When a sheet of GeSb2Se4 is calculated with HSE06@PBE (remark: doubtful), the ionisation energy is 5.08 eV.
When a 2D sheet of CeOS is calculated with r²SCAN (remark: doubtful: the smearing may have much effect on the result), the ionisation energy is 6.35 eV.
When a 2D sheet of GeSb2Te4 is calculated with r²SCAN (remark: doubtful), the ionisation energy is 4.67 eV.
We ran HSE on a 2D sheet of BiSbTe3 and found that its ionisation energy is 5.35 eV.
We ran GGA-PBE on a sheet of ZrSSe (remark: doubtful) and found that its ionisation energy is 6.06 eV.
We ran HSE on a sheet of ScSbSe2Te (remark: doubtful) and found that its ionisation energy is 5.10 eV.
We ran r²SCAN on a sheet of ZrSnSe4 (+1.5% biaxial strain in its plane) and found that its ionisation energy is 6.31 eV.
When a 2D sheet of Ge2S5SbY is calculated with HSE06@PBE (remark: doubtful), the ionisation energy is 5.85 eV.
When a 2D sheet of SnTe (in-plane uniaxial ε = -0.75%, ⊥ shortest lattice translation) is calculated with HSE06@PBE (remark: doubtful: the k-points may have missed a band edge, or a crossing of bands), the ionisation energy is 3.98 eV.
When a 2D sheet of ordered W0.5Mo0.5S1.5Se0.5 is calculated with GGA-PBEsol (remark: doubtful), the ionisation energy is 5.89 eV.
When a 2D sheet of InTe is calculated with LDA, the ionisation energy is 5.65 eV.
When a 2D sheet of ordered Hf0.5Zr0.5Se2 (uniaxially strained by +2% along a shortest lattice vector) is calculated with HSE, the ionisation energy is 5.90 eV.